## gas-phase reaction [YCl3]2 → 2 YCl3
PBE0-D3(BJ) results
remark: not checked against measurements
Δ_dissH(298 K): 206.7 kJ/mol
entropy change of the reaction at 298 K and 1 bar: 170 J/(mol K)

## gas-phase reaction [GaFCl2]2 → 2 GaFCl2
PBE0-D3(BJ) results
Δ_dissH(298 K): 150.0 kJ/mol
entropy change of the reaction at 298 K and 1 bar: 192 J/(mol K)

## gas-phase reaction [Hf(vinyl)4]2 → 2 Hf(vinyl)4
PBE0-D3(BJ) results
remark: not checked against measurements
Δ_dissH(298 K): 64.1 kJ/mol
entropy change of the reaction at 298 K and 1 bar: 227 J/(mol K)

## gas-phase reaction [Ge(NH2)2]2 → 2 Ge(NH2)2
CCSD(T)//PBE0-D3(BJ) results
remark: not checked against measurements
Δ_dissH(298 K): 79.2 kJ/mol

## gas-phase reaction [GaCl2(NEtMe)]2 → 2 GaCl2(NEtMe)
CCSD(T)//PBE0-D3(BJ) results
remark: not checked against measurements
Δ_dissH(298 K): 249.6 kJ/mol

## gas-phase reaction [Y(OEt)3]2 → 2 Y(OEt)3
ωB97M-V//PBE0-D3(BJ) results
remark: not checked against measurements
Δ_dissH(298 K): 273.4 kJ/mol
reaction Gibbs free energy at 298 K and 1 bar: 194 kJ/mol
reaction Gibbs free energy at 500 K and 1 bar: 138 kJ/mol
reaction Gibbs free energy at 700 K and 1 bar: 83 kJ/mol

## gas-phase reaction [GaCl2(NEt2)]2 → 2 GaCl2(NEt2)
PBE0-D3(BJ) results
remark: not checked against measurements
Δ_dissH(298 K): 236.8 kJ/mol
entropy change of the reaction at 298 K and 1 bar: 244 J/(mol K)

## gas-phase reaction Ni2Cl4 → 2 NiCl2
r2SCAN-D4//PBE0-D3(BJ) results
remark: not checked against measurements; a ground state's spin is unsure
enthalpy change of dissociation at 298 K: 127.8 kJ/mol

## gas-phase reaction Sc2Cp4Cl2 → 2 ScCp2Cl
PBE0-D3(BJ) results
remark: not checked against measurements
enthalpy change of dissociation at 298 K: 157.4 kJ/mol
Δ_rS(298 K, 1 bar): 231 J/(mol K)

## the gas-phase reaction [BCl2(OH)]2 → 2 BCl2(OH)
ωB97M-V//PBE0-D3(BJ) in PySCF results
remark: not checked against measurements; the dimer is a loose pair
Δ_dissH(298 K): 21.7 kJ/mol

## gas-phase reaction [Sc(iBu)3]2 → 2 Sc(iBu)3
PBE0-D3(BJ) results
remark: not checked against measurements
Δ_dissH(298 K): 190.2 kJ/mol
entropy change of the reaction at 298 K and 1 bar: 220 J/(mol K)

## gas-phase reaction [In(tBu)3]2 → 2 In(tBu)3
PBE0-D3(BJ) results
remark: the dimer is a loose pair
Δ_dissH(298 K): 40.1 kJ/mol
entropy change of the reaction at 298 K and 1 bar: 192 J/(mol K)

## gas-phase reaction [BH2(NEtMe)]2 → 2 BH2(NEtMe)
PBE0-D3(BJ) results
remark: not checked against measurements
Δ_dissH(298 K): 88.6 kJ/mol
entropy change of the reaction at 298 K and 1 bar: 225 J/(mol K)

## gas-phase reaction [Cu(iPr-amd)]2 → 2 Cu(iPr-amd), iPr-amd: N,N'-diisopropylacetamidinato
ωB97M(2)//PBE0-D3(BJ) results
remark: not checked against measurements; the functionals disagree widely
Δ_dissH(298 K): 442.2 kJ/mol

## gas-phase reaction [ZrPh4]2 → 2 ZrPh4
ωB97M-V//PBE0-D3(BJ) results
remark: not checked against measurements
Δ_dissH(298 K): 103.7 kJ/mol
reaction Gibbs free energy at 298 K and 1 bar: 24 kJ/mol
reaction Gibbs free energy at 500 K and 1 bar: -30 kJ/mol
reaction Gibbs free energy at 700 K and 1 bar: -83 kJ/mol

## gas-phase reaction [AlH2(NMe2)]2 → 2 AlH2(NMe2)
ωB97M-V//PBE0-D3(BJ) results
remark: not checked against measurements
Δ_dissH(298 K): 228.9 kJ/mol
reaction Gibbs free energy at 298 K and 1 bar: 172 kJ/mol
reaction Gibbs free energy at 500 K and 1 bar: 132 kJ/mol
reaction Gibbs free energy at 700 K and 1 bar: 94 kJ/mol

## gas-phase reaction Al2(CH3CH2CH2CH2)2(CH3)4 → 2 Al(CH3CH2CH2CH2)(CH3)2
r2SCAN-D4//PBE0-D3(BJ) results
remark: not checked against measurements
enthalpy change of dissociation at 298 K: 91.0 kJ/mol

## gas-phase reaction [AlCl2(NEt2)]2 → 2 AlCl2(NEt2)
CCSD(T)//PBE0-D3(BJ) results
remark: not checked against measurements
Δ_dissH(298 K): 275.8 kJ/mol

## the gas-phase reaction [Ti(NEtMe)4]2 → 2 Ti(NEtMe)4
ωB97M(2)//PBE0-D3(BJ) results
remark: not checked against measurements; the dimer is a loose pair
Δ_dissH(298 K): 31.7 kJ/mol

## gas-phase reaction [GaH2(vinyl)]2 → 2 GaH2(vinyl)
r2SCAN-D4//PBE0-D3(BJ) results
remark: not checked against measurements
Δ_dissH(298 K): 100.6 kJ/mol

## gas-phase reaction [MgH2]2 → 2 MgH2
r2SCAN-D4//PBE0-D3(BJ) results
remark: not checked against measurements
Δ_dissH(298 K): 137.4 kJ/mol

## gas-phase reaction [GeF2]2 → 2 GeF2
CCSD(T)//PBE0-D3(BJ) results
remark: not checked against measurements
Δ_dissH(298 K): 86.9 kJ/mol

## the gas-phase reaction [LaPh3]2 → 2 LaPh3
PBE0-D3(BJ) results
remark: not checked against measurements
Δ_dissH(298 K): 253.5 kJ/mol
entropy change of the reaction at 298 K and 1 bar: 253 J/(mol K)

## gas-phase reaction [Sn(OMe)2]2 → 2 Sn(OMe)2
ωB97M(2)//PBE0-D3(BJ) results
remark: not checked against measurements
Δ_dissH(298 K): 167.8 kJ/mol

## gas-phase reaction Al2(N(CH3)2)6 → 2 Al(N(CH3)2)3
ωB97M-V//PBE0-D3(BJ) results
remark: not checked against measurements
enthalpy change of dissociation at 298 K: 203.3 kJ/mol

## gas-phase reaction [Ga(NMe2)3]2 → 2 Ga(NMe2)3
PBE0-D3(BJ) results
remark: not checked against measurements
Δ_dissH(298 K): 156.6 kJ/mol
entropy change of the reaction at 298 K and 1 bar: 218 J/(mol K)

## the gas-phase reaction [V(NHMe)4]2 → 2 V(NHMe)4
ωB97M(2)//PBE0-D3(BJ) results
remark: not checked against measurements; a ground state's spin is unsure
Δ_dissH(298 K): 93.7 kJ/mol

## gas-phase reaction [BCl2(NEt2)]2 → 2 BCl2(NEt2)
r2SCAN-D4//PBE0-D3(BJ) results
remark: not checked against measurements
Δ_dissH(298 K): 23.4 kJ/mol

## gas-phase reaction [SrCl2]2 → 2 SrCl2
CCSD(T)//PBE0-D3(BJ) results
remark: not checked against measurements
Δ_dissH(298 K): 249.7 kJ/mol

## gas-phase reaction [Ga(vinyl)Cl2]2 → 2 Ga(vinyl)Cl2
PBE0-D3(BJ) results
remark: not checked against measurements
Δ_dissH(298 K): 92.3 kJ/mol
entropy change of the reaction at 298 K and 1 bar: 184 J/(mol K)

## gas-phase reaction [La(OH)3]2 → 2 La(OH)3
PBE0-D3(BJ) results
remark: not checked against measurements
Δ_dissH(298 K): 208.8 kJ/mol
entropy change of the reaction at 298 K and 1 bar: 174 J/(mol K)

## the gas-phase reaction Cu2(iPr-amd)2 → 2 Cu(iPr-amd), iPr-amd: N,N'-diisopropylacetamidinate
r2SCAN+rVV10//PBE0-D3(BJ) results
remark: not checked against measurements
enthalpy change of dissociation at 298 K: 463.7 kJ/mol